Calculated properties

* In₂AlSbAs₂ (#44): GGA-PBEsol (remark: without LO-TO splitting) top optical phonon 327 cm-1
* Sr₂RhCdN (#123): MACE-MPA-0 (machine-learned potential) (remark: without LO-TO splitting) top optical phonon 475 cm-1
* MgW₂O₆ (#162): PET-OMAD-S (machine-learned potential) (remark: without LO-TO splitting) top optical phonon 683 cm-1
* RbMgCuTe₂ (#119): r²SCAN (remark: without LO-TO splitting) top optical phonon 286 cm-1
* Ba₂ScTaO₆ (#123): MACE-MPA-0 (machine-learned potential) (remark: without LO-TO splitting) top optical phonon 732 cm-1
* C2N2O6S2 (C2/c), at 6 GPa: PET-OMat-S+D3(BJ) (machine-learned potential) (remark: without LO-TO splitting) top optical phonon 1719 cm-1
* C₂₄H₁₅F₆O₈SbS₈ (#2): rVV10 (remark: without LO-TO splitting) top optical phonon 3462 cm-1
* PaAsTe (#129): GGA-PBEsol (remark: without LO-TO splitting) top optical phonon 189 cm-1
* Ga₅AlP₄Sb₂ (#156): PET-OMAD-S (machine-learned potential) (remark: without LO-TO splitting) top optical phonon 402 cm-1
* U₂OsC₂ (#139): PET-OMat-S (machine-learned potential) (remark: without LO-TO splitting) top optical phonon 596 cm-1
* Au₅Cu₃ (#123): HSE (remark: without LO-TO splitting) top optical phonon 187 cm-1
* Cd₂Pb (#225): r²SCAN (remark: without LO-TO splitting) top optical phonon 88 cm-1